Formula & Case & Theory & Remark & Result \\
\hline
OH-terminated α-cristobalite SiO2(101) with 4.9 OH nm⁻² as single silanols & reaction O-SiH3* + H → O-SiH2* + H2 (hydrogen abstraction by a radical; following O-H* + SiH3(NiPr2) → O-SiH3* + HNiPr2; the grafted Si is bonded to one O of the surface), computational cell spanning 1.63 nm^2 & rev-vdW-DF2//r2SCAN+rVV10 & not checked against measurements & E(separated products) − E(separated reactants) -0.73 eV; ΔE (separated reactants → adsorbed products, before desorption) -0.81 eV; gaseous product desorption energy 0.07 eV \\
reaction Ru(Me-amd)2(CO)2* → Ru(Me-amd)2(CO)* + CO* on Ru(0001) & Me-amd: N,N'-dimethylacetamidinate & optB88-vdW//rev-vdW-DF2 & this method puts whole depositions too far uphill & ΔrE for separately adsorbed species -1.39 eV \\
formation of adsorbed cyclopentadiene and H* from cyclo[CH2CH2CHCHCH]* on Rh(111) & - & RPBE//rev-vdW-DF2 & not checked against measurements & ΔrE for separately adsorbed species -0.24 eV \\
hydroxylated (-111) surface of monoclinic ZrO2, bearing 4.5 bridging OH groups per square nanometre & reaction O-H* + SiH(NMe2)3 → O-SiH(NMe2)2* + HNMe2 (first ligand exchange), 1.33 nm² simulation cell & ωB97M-V//r2SCAN+rVV10 & not checked against measurements & energy of reaction between isolated reactants and isolated products -0.70 eV; energy change from the separated reactants to the separated products, at the energetically preferred site found -1.70 eV; reaction energy ΔE, separated reactants → adsorbed products (before desorption) -1.31 eV; product desorption energy 0.61 eV \\